[transition-state theory on r2SCAN+rVV10] single hafnium atom on the (100) face of tungsten (remark: this method missed its lab check on barriers; the slab's magnetism may be an artefact; the prefactor is assumed, and may be tenfold off): per-path rate constant for adatom exchange with a surface atom at 25 °C = 1.1e-22 s⁻¹, per-path rate constant for adatom exchange with a surface atom at 100 °C = 8.4e-16 s⁻¹, per-path rate constant for adatom exchange with a surface atom at 250 °C = 6.1e-08 s⁻¹, per-path rate constant for adatom exchange with a surface atom at 400 °C = 0.0014 s⁻¹
[GGA-PBEsol] SiO2(101) (α-cristobalite, 4.9 single silanols/nm²), band of the wag of OH2 bonded to La (mixed with the rock of OH2 bonded to La; one mode per cell) at the reacting site before the step La-O-H* + HfCl4 → La-O-HfCl3* + HCl (earlier: LaCp3 binds at O-H and loses Cp as CpH, then H2O replaces the grafted group's Cp with OH, releasing CpH (twice)), 1.6 nm² cell (remark: not checked against measurements; other bonds also changed, which the equation doesn't show; less sure, as it couples to atoms that were held): IIR per cell (E ⊥ surface) = 7.0 km/mol
[HSE] O interstitial near the amorphous HfO2/amorphous Al2O3 interface, 3.1 Å into the amorphous HfO2 from interface 1, bonded to 2 Hf + 1 O at charge +2, bonded to 3 Hf at charge -2 (remark: one site in one model; includes a wider rearrangement of the stack; the defect moves or rebonds away from this site; not converged with the cell's size; this method missed its lab check): effective correlation energy U (negative for negative-U behavior), charge state +1 = -0.40 eV, effective correlation energy U (negative for negative-U behavior), charge state 0 = 1.33 eV, effective correlation energy U (negative for negative-U behavior), charge state -1 = -0.76 eV
[LAK on r2SCAN geometries] a-In–Ga–Zn–O with cation ratio In:Ga:Zn = 3:1:1, In atom (bonded to 4 O and 1 H; to 5 O without the defect; 1.88 Å from the defect) at interstitial H (charge -1; as H on metal; nearest metals Ga at 1.8 Å, In at 1.9 Å, Zn at 3.0 Å, In at 3.4 Å and In at 3.4 Å) (remark: such values missed their lab check, which had only other elements; a learned potential made the glass; usually not the lowest form at this charge; the sign means little, as η is near 1): quadrupole coupling constant C_Q of ¹¹⁵In = -209 MHz
[DD-PBE0 on r2SCAN+rVV10 geometries] perovskite-type SrZrO3 co-doped on the Zr sublattice with 1 Mg and 1 W per 8 formula units, lowest arrangement found, stress-free, space group P-1 (remark: not checked against measurements): theoretical energy band gap = 4.05 eV
[r2SCAN+rVV10] rearranged form of bare C54-TiSi2(001), after adsorbing 15.3 F per nm², reaction HF(g) → F(surface) + 1/2 H2(g), 1.57 nm² cell (remark: not checked against measurements; a rebuilt layer, which a real surface needn't reach): average reaction energy from zero to this coverage = -1.60 eV
[CCSD(T)//ωB97X-D3(BJ)] gas-phase ion-pair formation e⁻ + AsCl2(OiPr) → AsCl(OiPr)⁺ + Cl⁻ + e⁻ (remark: not checked against measurements): 0 K thermochemical threshold energy = 7.34 eV
[DD-PBE0 on HSE06 geometries] monoclinic HfO2, Ti–Ba complex (Ti(Hf)–Ba(Hf)), charge -1, spin 1/2, about C1 symmetry, nucleus: Hf with 7 O at 1.98 to 2.31 Å, 2.23 Å from the atom with the most spin (remark: this charge is never the stable one): spin density integrated over the atom's Voronoi cell = -0.012 electrons
[r2SCAN+rVV10] stibnite Sb2S3 (Pnma), interstitial F: F–Sb nearest-neighbour bond length for charge +1 = 2.01 Å
[HISS] O vacancy with added Cl near the amorphous La2O3/amorphous SiO2 interface, 0.5 Å into the amorphous La2O3 from interface 1 (remark: one site in one model; not checked against measurements): binding energy of Cl relative to a free Cl atom (positive if bound), charge state +1 before and after binding = 4.02 eV, detachment energy of chlorine as a free atom when the Fermi level lies at midgap of amorphous La2O3 = 3.98 eV
[r2SCAN+rVV10] amorphous InGaZnO4 with 6.9 OH per nm², band of the O-H stretch of hydrogen-bonded OH bonded to Si (one mode per cell) at the reacting site after the step O-Si(SiCl3)Cl2* + H2O → O-Si(SiCl3)Cl(OH)* + HCl (earlier: Si2Cl6 binds at O-H and loses Cl as HCl; SiCl3 = trichlorosilyl), 1.2 nm² cell (remark: not checked against measurements; one small patch, and a learned potential made the glass; the product may have lower forms): IIR per cell (E ⊥ surface) = 190 km/mol
[HSE06 ΔSCF on r2SCAN+rVV10 geometries] Ge(100)-(2×1), with one OH and one H on each dimer, and every OH on the same side of the row, surface Ge atom (bonded to H and 2 Ge, and to O of the adsorbate; 1.6 Å below the adsorbate-free surface's top heavy atom) beside reacted O3 (split into O (on Ge) and O2 (on Ge)), coverage 0.78 per nm² (remark: a 3p hole stands in for the 3d one; other products may be lower): BE(Ge 3d5/2) relative to E_vac of the surface prior to adsorption (single-line experimental calibration) = 34.67 eV, Ge 3d5/2 binding energy shift relative to the substrate peak = 0.72 eV
[DD-PBE0 on HSE06 geometries] wurtzite GaN, F–As complex (F(i)–As(N)), charge 0, spin 1/2, about Cs symmetry (remark: this charge is never the stable one): total spin population on the As atoms = 0.37 electrons, total spin population on the F atoms = 0.12 electrons, total spin population on the Ga atoms = 0.20 electrons, total spin population on the N atoms = 0.30 electrons
[r2SCAN+rVV10] GaF3(01-12), fivefold site, ligand transfer F* + SiHCl(CH3)2 → H* + SiFCl(CH3)2, which hands H to a top Ga atom (originally bonded to 5 F), 2.01 nm² cell (remark: not checked against measurements): E(most strongly bound state found) − E(separated reactants) = -1.48 eV, energy of the separated products relative to the most strongly bound state found = 1.38 eV
[r2SCAN+rVV10] single tungsten atom on the (211) face of molybdenum (remark: the adatom is metastable, as it's lower once it enters or rearranges the surface; the slab's magnetism may be an artefact): energy change on swapping places with a surface atom = -0.344 eV
[HISS] monoclinic Ga2O3, vacancy–S complex (V(O)–S(O)), on the O site with 3 Ga neighbours at a mean 1.91 Å and the O site with 4 Ga neighbours at a mean 2.01 Å, net spin 0 μB at charge +2 and 1 μB at charge +1, in a metastable form at charge +1 (remark: one charge is never the lowest (negative U); the host also self-traps holes; such values missed their lab check): vertical optical emission energy, defect to valence band, charge +1 before capture = 3.59 eV
[r2SCAN on HSE06 geometries] baddeleyite (ZrO2), Ga–F complex (Ga(Zr)–F(O)), charge -1, spin 1/2, on the O site with 3 Zr at a mean 2.09 Å, about C1 symmetry, nucleus: O with 1 Ga at 2.04 Å and 3 Zr at 2.13 to 2.25 Å, 2.04 Å from the atom with the most spin (remark: this charge is never the stable one): ¹⁷O CQ = -2.18 MHz, spin density integrated over the atom's Voronoi cell = 0.034 electrons
[RPBE on r2SCAN geometries] amorphous W39Si23N38 with one added Be atom, relaxed from the largest voids, mean over sites (remark: not checked against measurements; a learned potential made the glass; the glass settled further at some sites): incorporation energy with respect to bulk Be = -0.61 eV
[r2SCAN+rVV10] normal Si-Si bond near the SiO2/Si0.25Ge0.75(001) interface (relaxed Si0.25Ge0.75), 0.7 Å into the Si0.25Ge0.75 from interface 2, total charge 0, reaction: Si-Si + NH3 → Si-NH2 + H-Si (remark: one path at one site in one model; an end point may not be fully relaxed; the path dips below its start; not checked against measurements): energy of the initial state with respect to the neutral site plus free NH3 = 0.24 eV
[r2SCAN-D4/SMD//B3LYP-D4 with 12 explicit outer waters] the aqueous equilibrium [Sr(SO4)(H2O)7] ⇌ [Sr(SO4)(OH)(H2O)5]⁻ + H2O + H⁺, ligand, in any protonation state: sulfate (remark: the same calculation in ωB97M-V/SMD missed its lab check; the method's mean absolute error on like measurements is 2.6 log units): pKa (25 °C) = 12.3
[rev-vdW-DF2] reaction Co(iPr-amd)2* → Co(CH3CH(CH3)NC(CH3)NC(CH3)CH3)(iPr-amd)* + H* on Co/Si-terminated CoSi(100) precovered with 10.2 H per nm², 1.56 nm² cell, iPr-amd: N,N'-diisopropylacetamidinate (remark: this method missed its lab check on clean surfaces' barriers; close to its periodic image, so may depend on the cell's size; the barrier may be far too high, as the path may not begin at the reactant's lowest pose): activation energy (Ea) relative to the adsorbed reactant state = 0.92 eV
[rev-vdW-DF2] decomposition of adsorbed Ta(CH3)3Cl2 to adsorbed Ta(CH3)3Cl and adsorbed Cl on silicon-terminated TaSi2(10-12) with 11.8 preadsorbed silicon atoms per square nanometer, 1.53 nm² cell (remark: this method missed its lab check on clean surfaces' barriers; no saddle, as the path falls straight to the products; the top lies below the separated reactants or products): E_max(proposed path) − E(adsorbed reactant) = -0.06 eV, E_max(proposed path) − E(gas-phase reactant) = -0.80 eV
[r2SCAN+rVV10] β-Si3N4(0001) with respective NH2 and NH surface densities of 6.0 and 6.0 nm⁻², reaction N-H* + N-Zr(NMe2)3* → (N)2Zr(NMe2)2* + HNMe2 (later ligand exchange; following N-H* + Zr(NMe2)4 → N-Zr(NMe2)3* + HNMe2; the grafted Zr is bonded to one NH and one NH2 of the surface), 1.50 nm² cell (remark: this method missed its lab check on barriers; may be largely strain): barrier height ΔE‡ = 0.65 eV, backward activation energy from the adsorbed product complex = 0.66 eV, largest energy rise from any state to any later state along the reaction coordinate, including product desorption = 0.74 eV
[PBEsol ΔSCF on r2SCAN+rVV10 geometries] clean Rh(111), Cl atom (bonded to W, and to 2 Rh of the surface; one of 2 alike) of intact adsorbed WCl6, coverage 1.01 per nm² (remark: not checked against measurements; at best metastable, as a reacted form is lower): Cl 2p3/2 BE shift (after adding the work function of the surface without adsorbates, reference: Cl attached to W in WCl6 vapor) = -1.23 eV